First-principles data

We ran r2SCAN on Dion–Jacobson layered perovskite CsLaTa2O7 and found that its net magnetization is 0.00 μB per atom.

When V11S21 [R-3] is calculated with r2SCAN, the B0 is 37 GPa.

We ran r2SCAN on Pt2Si3 [R-3m] and found that its calculated energy band gap is 0.00 eV.

When ScMn2Fe4In2Sn4 [Cmmm] is calculated with r2SCAN, the calculated energy band gap is 0.00 eV.

When PbY6Ge2S14 [P3] is calculated with HSE06, the calculated smallest direct band-gap energy Eg,dir is 2.27 eV and the calculated band gap in the presence of spin-orbit coupling is 2.07 eV.

When RaHfS3 [I4/mcm] is calculated with DD-r²SCANH with spin-orbit coupling, the bandgap difference (lowest direct − fundamental, DD-r2SCANH) is 0.04 eV.

When the (001) surface of K2Ba3Zr2Nb14O23F2 [I4/mmm] is calculated with r2SCAN, the work function is 1.72 eV.

When CaGd2O4 [Fd-3m] is calculated with HSE06, the calculated energy band gap is 5.36 eV.

When θ-AlF3 is calculated with r2SCAN, the net magnetization is 0.00 μB per atom.

When GeSe [Pmn21] is calculated with r²SCAN+D4, the mass density is 5.29 g/cm^3 and the energy relative to the most stable decomposition products is 46 meV atom⁻¹. Experiment gives GeSe (Pnma) a density of 5.6 g/cm³.

We ran r2SCAN on interstitial H in Y3PdCu [R3] (remark: in a cell of 15 atoms) and found that its binding energy of a single interstitial H atom is 1.12 eV and its volume occupied by a single inserted H atom is -0.3 Å³.

When Ba2Mg2Bi3 [C2/m] is calculated with r²SCAN+rVV10, the calculated energy band gap is 0.28 eV.

When ScH2Br [Pca21] is calculated with an optimally tuned hybrid with spin-orbit coupling, the calculated energy band gap is 2.94 eV.

We ran r2SCAN on the ThFe5 (11-21) surface [P6/mmm] and found that its surface energy γ is 1.95 J/m².

When the LaCo2Al3 (120) surface [Cmcm] is calculated with r2SCAN, the surface energy γ is 1.64 J/m².

When VO2F [P21/c] is calculated with r²SCAN+U+rVV10, the B0 is 46 GPa.

We ran r²SCAN+D4 on BiF3 [P63/mmc] and found that its mass density is 9.14 g/cm^3 and its energy relative to the most stable decomposition products is 270 meV atom⁻¹. Measurements on BiF3 (phase not stated) find a density of 8.3 g/cm³.

When CsTaMo3Se6S2 [P-6m2] is calculated with r²SCAN+rVV10, the volume per atom is 27.4 A^3/atom.

We ran r²SCAN+rVV10 on Be4AsPI2 [I-42m] and found that its E_f is -0.29 eV per atom.

When OsSiS [Pmn21] is calculated with r²SCAN+rVV10, the B0 is 194 GPa.

When CaPt2Al [Cmcm] is calculated with r2SCAN, the net magnetization is 0.00 μB per atom.

We ran r²SCAN+rVV10 on KNd12Co12Si12 [Cmmm] (remark: 4f moments left out) and found that its net magnetization is 0.00 μB per atom.

When HgGaF5 [C2/c] is calculated with a fit to the RPA's screening (on r²SCAN's bands), the range-separation parameter μ is 1.40 Å⁻¹.

We ran r²SCAN+rVV10 on the Al2O (10-10) surface [P-3m1] and found that its work function is 3.83 eV.

When ReB2-type MnB2 [P63/mmc] is calculated with r2SCAN, the rigidity modulus is 239 GPa and the Young modulus is 549 GPa.

We ran r²SCAN+rVV10 with independent particles and HSE06's gap on AuRhS2 [R-3m] (gap: HSE06, wavelength: 589, thickness: 500) and found that its polarization anisotropy of the absorption onset is 0.00 eV, its optical absorption coefficient α at 589 nm is 0.00 per μm, its maximum theoretical power conversion efficiency (PCE) of a solar absorber layer 500 nm thick is 10.0 % and its independent-particle electronic dielectric constant is 10.68.

When Y3ScSb4 [Pm-3m] is calculated with r²SCAN+rVV10, the B0 is 67 GPa.

We ran r2SCAN on RbKHf6Ti9C12O6 [P312] and found that its B0 is 162 GPa.

When Ca2LaCd2Ge2O8(AsO4) [Ibca] is calculated with HSE06, the calculated smallest direct band-gap energy Eg,dir is 3.94 eV.

When Lu3Au3Sb4 [R3m] is calculated with HSE06, the calculated energy band gap is 0.00 eV.

When Pd2PtAl6 [P-3m1] is calculated with r2SCAN, the volume per atom is 17.1 A^3/atom.

We ran r2SCAN on CrFe2Pt4 [C2/m] and found that its maximum local magnetic moment is 3.49 Bohr magnetons, its μ0M is 0.50 T, its modulus of the electron spin polarization P(EF) is 59 % and its energy change from FM to the most stable non-FM ordering is -174 meV per magnetic atom.